At the r2SCAN on r2SCAN+rVV10 geometries level, an unsupported (110) slab of rutile TiO2 (space group P42/mnm) containing 6 cation layers (2×1 cell, bare, 2 Sm on Ti sites and 1 O vacancy per 38 Å² cell, dopants in the outermost cation layer) (remark: the same calculation in r2SCAN+rVV10 missed its lab check; includes a lasting rearrangement of the host) shows a Sm segregation energy relative to the central layer of the film, negative for favorable segregation of -0.312 eV per Sm.